Computed values

We ran GGA-PBEsol on Bi1 Na1 O6 Zr2 [No. 146] (ε_biax = +2% in the (10-10) plane) and found that its static dielectric constant ε0 is 35.6.
When Ce1 O3 Sr1 [No. 156] ((0001) biaxial strain, ε∥ = -4.5%, ε⊥ = 0) is calculated with GGA-PBE, the static dielectric constant ε0 is 18.9.
When As1 Na3 S4 [No. 215] is calculated with GGA-PBEsol, the static dielectric constant ε0 is 3.2.
We ran LDA on ordered Hf0.25Zr0.75O2 [No. 21] and found that its static dielectric constant ε0 is 14.0.
We ran GGA-PBE on ScAlN2 [P3m1] (+3% biaxial strain in the (0001) plane) and found that its static dielectric constant ε0 is 13.0.
When Al1 B2 Ga1 N4 [No. 8] (-1.5% uniaxial strain parallel to [001]) is calculated with GGA-PBEsol, the static dielectric constant ε0 is 10.4.
We ran GGA-PBE on ordered Ge0.5Si0.5C [No. 115] and found that its static dielectric constant ε0 is 10.8.
When F6 Ge1 K1 Na1 [No. 216] is calculated with GGA-PBEsol, the static dielectric constant ε0 is 5.2.
We ran GGA-PBEsol on F2 H1 Na1 [No. 166] (under uniaxial strain of -3.6% in the [0001] direction, other dimensions fixed) and found that its static dielectric constant ε0 is 3.9.
When Cd1 Cs2 O6 Se2 [No. 166] (at the lattice parameters of Rb2CdSe2O6) is calculated with LDA, the static dielectric constant ε0 is 7.3.
When antifluorite Na2Se [Fm-3m] (-1% uniaxial strain along [001]) is calculated with GGA-PBE, the static dielectric constant ε0 is 7.2.
When Al1 B3 N4 [No. 160] (P = 4.5 GPa) is calculated with GGA-PBE, the static dielectric constant ε0 is 8.6.
When Cd1 K4 P2 [No. 166] (+0.8% uniaxial strain parallel to [11-20]) is calculated with r²SCAN (remark: doubtful), the static dielectric constant ε0 is 7.9.
When O2 Se1 Y2 [No. 164] is calculated with GGA-PBE, the static dielectric constant ε0 is 14.9.
We ran PBE+D3(BJ) on S2 Se4 Sn3 [No. 146] (P = 0.5 GPa) (remark: doubtful) and found that its static dielectric constant ε0 is 20.2.
We ran GGA-PBEsol on MgZn3O4 [P3m1] (-3% uniaxial strain along [0001], other dimensions held) (remark: doubtful) and found that its static dielectric constant ε0 is 8.4.